Rh2CuTi3 in Cmmm by LDA => density of states within about 0.2 eV of the Fermi level 0.936 states/eV per atom
tetragonal Sr$_{3}$In in P4/mmm by PET-OMAD-S (machine-learned potential) => bulk modulus 16 GPa
8H-ZnS in P63mc, -0.8% biaxial strain in the (11-20) plane by MACE-MPA-0 (machine-learned potential) => energy relative to the unstrained cell 0.987 meV/atom, mean in-plane stress, positive in tension -0.981 GPa
tetragonal ordered MgSe$_{0.5}$Te$_{0.5}$ in P4/mmm by TASK => hole mass (harmonic mean over directions) 0.412 m_e
rhombohedral ordered Zn$_{0.25}$Cd$_{0.75}$O$_{2}$ in R$\bar{3}$ by r2SCAN+rVV10 => hole mass (harmonic mean over directions) 1.130 m_e, energy of mixing from ZnO2 and CdO2 in the Pa-3 structure 18.06 meV/atom
tetragonal TiPdNiAu in I$\bar{4}$m2 by r²SCAN => resistivity times mean free path, ρλ (in the basal plane) 16.43 10⁻¹⁶ Ω m², resistivity times mean free path, ρλ (along c) 12.75 10⁻¹⁶ Ω m²
monoclinic Ag$_{2}$In$_{2}$GeO$_{6}$ in C2/m by r²SCAN => formation energy -1.33 eV per atom
orthorhombic CsRbAgSb in Ama2, +3% biaxial strain in (001), no Poisson relaxation by PBEsol (remark: doubtful) => mean electronic relative permittivity 6.902, long-wavelength refractive index (mean over directions) 2.627
tetragonal KBaAgVSe$_{4}$ in I$\bar{4}$ by HSE06 => volume 29.6 Å³ per atom
trigonal Pt$_{2}$Zn$_{2}$Ga in P$\bar{3}$m1 by PBEsol => formation energy -0.46 eV per atom
Hg3ZnTe4 in Amm2, at 2 GPa by vdW-DF3-opt2 => volume 32.5 Å³ per atom
cubic HfMnRuRh in F$\bar{4}$3m by LDA => volume 14.5 Å³ per atom